[PBEsol ΔSCF on r²SCAN geometries] monoclinic hafnia, tin–tantalum defect pair (Sn_Hf–Ta_Hf), charge -1, atom: Sn with 7 O at 2.12 to 2.58 Å, part of the defect (remark: such values missed their lab check, which had only other elements): core-level Sn 3d binding-energy shift (relative to Sn on Hf's site at charge 0) = -1.93 eV
[PBEsol ΔSCF on r²SCAN geometries] wurtzite GaN (P63mc), Sn on Ga's site next to Zn on Ga's site, charge 0, atom: Sn with 4 N at 2.02 to 2.05 Å, part of the defect (remark: such values missed their lab check, which had only other elements): core-level Sn 3d binding-energy shift (relative to Sn on Ga's site at charge +1) = -0.48 eV
[r²SCAN ΔSCF] germanium, sulfur–tin defect pair (S_Ge–Sn_Ge), at the measured lattice, charge +2, atom: Sn with 3 Ge at 2.59 Å and 1 S at 2.65 Å, part of the defect (remark: such values missed their lab check, which had only other elements; one k-point can split like atoms by about 0.3 eV; less sure, as charge may have moved towards the hole): core-level Sn 3d binding-energy shift (relative to Sn on Ge's site at charge 0) = 1.02 eV, final-state (screening) part of the Sn 3d shift (relative to Sn on Ge's site at charge 0) = 0.00 eV